r2SCAN predicts that IrGa2O6 (P42/mnm, #136) has a shear modulus of 97 GPa and an elastic modulus (E) of 256 GPa.
r²SCAN+rVV10 predicts that IrTiMg2K4O6F6 (I4/mmm, #139) has a shear modulus of 80 GPa and an elastic modulus (E) of 196 GPa.
r²SCAN+U gives CuNa2O2 (Cmc21, #36) a shear modulus of 28 GPa and an elastic modulus (E) of 76 GPa.
r²SCAN+U+rVV10 gives Fe9(OH)27·5H2O (P1, #1) a shear modulus of 14 GPa and an elastic modulus (E) of 37 GPa.
r²SCAN+U predicts that VMg3CaO5 (R3m, #160) has a shear modulus of 109 GPa and an elastic modulus (E) of 264 GPa.
r2SCAN predicts that Be3SiO4 (C222, #21) has a shear modulus of 112 GPa and an elastic modulus (E) of 274 GPa.
As measured, AlPO4 (berlinite, P3121) has a shear modulus of 33 GPa (298 K, isotropic average, constant electric field). r2SCAN gives aluminum phosphate (AlPO4) (I-42m, #121) a shear modulus of 29 GPa and an elastic modulus (E) of 72 GPa.
r2SCAN predicts that ZrMgYN3 (C2/m, #12) has a shear modulus of 123 GPa and an elastic modulus (E) of 301 GPa.
r2SCAN gives Ru4LaNaAs4 (Cmmm, #65) a shear modulus of 44 GPa and an elastic modulus (E) of 113 GPa.
r2SCAN gives Ga2CuCo3Ti2 (Pn-3m, #224) a shear modulus of 86 GPa and an elastic modulus (E) of 220 GPa.
r²SCAN+rVV10 predicts that SrBr2Cl4 (Cmce, #64) has a shear modulus of 8 GPa and an elastic modulus (E) of 22 GPa.
r2SCAN predicts that Fe6SiB (P21/m, #11) has a shear modulus of 70 GPa and an elastic modulus (E) of 186 GPa.
r2SCAN gives AlMn2Nb2 (C2/m, #12) a shear modulus of 100 GPa and an elastic modulus (E) of 238 GPa.
r²SCAN+U gives Fe2Ni3O6 (C2/m, #12) a shear modulus of 89 GPa and an elastic modulus (E) of 227 GPa.
r2SCAN predicts that zinc thiogallate (ZnGa2S4) (R3m, #160) has a shear modulus of 23 GPa and an elastic modulus (E) of 59 GPa.
r2SCAN gives NiLaO2 (P4/mmm, #123) a shear modulus of 73 GPa and an elastic modulus (E) of 190 GPa.
r2SCAN predicts that Nb2Ti2ZrN5 (R-3m, #166) has a shear modulus of 166 GPa and an elastic modulus (E) of 421 GPa.
r2SCAN predicts that WNb3Cu4O12 (R-3, #148) has a shear modulus of 64 GPa and an elastic modulus (E) of 177 GPa.
r2SCAN predicts that TiTa2Cr6 (I41/amd) has a shear modulus of 91 GPa and an elastic modulus (E) of 244 GPa.
r²SCAN+U predicts that FeLi2O3 (Cmc21, #36) has a shear modulus of 27 GPa and an elastic modulus (E) of 73 GPa.
r2SCAN gives Ga2PtPd3Sc2 (Pn-3m, #224) a shear modulus of 27.9 GPa and an elastic modulus (E) of 78.7 GPa.
PBEsol gives TiCr2Ga (Fm-3m) a shear modulus of 49 GPa and an elastic modulus (E) of 132 GPa.
r²SCAN+U+rVV10 gives MoCu2O4 (R-3, #148) a shear modulus of 12 GPa and an elastic modulus (E) of 31 GPa.
r2SCAN gives GaNi3Mn2 (P63/mmc, #194) a shear modulus of 74 GPa and an elastic modulus (E) of 191 GPa.
r2SCAN gives BiIr2Sc5 (I4/mcm, #140) a shear modulus of 18 GPa and an elastic modulus (E) of 50 GPa.
r2SCAN predicts that V6SnSb (Pm-3) has a shear modulus of 67 GPa and an elastic modulus (E) of 178 GPa.
r2SCAN predicts that SbB2O2F5 (P-1, #2) has a shear modulus of 8 GPa and an elastic modulus (E) of 21 GPa.
r²SCAN+rVV10 gives Pd2CuRb2S4 (Fmmm, #69) a shear modulus of 11 GPa and an elastic modulus (E) of 29 GPa.
r2SCAN predicts that Ti10Sc8N21 (Cm, #8) has a shear modulus of 149 GPa and an elastic modulus (E) of 358 GPa.
r2SCAN predicts that LaMnCoSi2 (P4/nmm) has a shear modulus of 69 GPa and an elastic modulus (E) of 169 GPa.
r²SCAN+U gives LaTiRuO6 (P312) a shear modulus of 54 GPa and an elastic modulus (E) of 144 GPa.
r2SCAN gives GaCo2As (P21, #4) a shear modulus of 79 GPa and an elastic modulus (E) of 196 GPa.